DFT results

When Zr$_3$Pd$_2$Cu (Cmmm, orthorhombic) is calculated with EAM (force field) (remark: doubtful: it relaxed to a cell whose proportions differ from the given one's by over 8%; without LO-TO splitting), the highest optical phonon frequency at Γ is 216 cm^-1.

We ran PET-OMat-S (machine-learned potential) on CoAg$_6$Cu$_5$ (Immm, orthorhombic) (remark: without LO-TO splitting) and found that its highest optical phonon frequency at Γ is 200 cm^-1.

We ran PBEsol on L12-ordered AgCu$_3$ (remark: without LO-TO splitting) and found that its highest optical phonon frequency at Γ is 233 cm^-1.

When hanawaltite (Hg$_7$O$_3$Cl$_2$) is calculated with CHGNet 0.3.0 (machine-learned potential) (remark: without LO-TO splitting), the highest optical phonon frequency at Γ is 434 cm^-1.

We ran PBEsol on Ag$_4$Sn (C2/m, monoclinic) (remark: without LO-TO splitting) and found that its highest optical phonon frequency at Γ is 143 cm^-1.

We ran rVV10 on Ag$_2$IrBr$_6$ (R$\bar{3}$, rhombohedral) (remark: without LO-TO splitting) and found that its highest optical phonon frequency at Γ is 204 cm^-1.

We ran AM05 on InPbI$_3$ (Cmcm, orthorhombic) (remark: without LO-TO splitting) and found that its highest optical phonon frequency at Γ is 107 cm^-1.

When Cu4PdSn (C2) is calculated with HSE06 (remark: without LO-TO splitting), the highest optical phonon frequency at Γ is 221 cm^-1.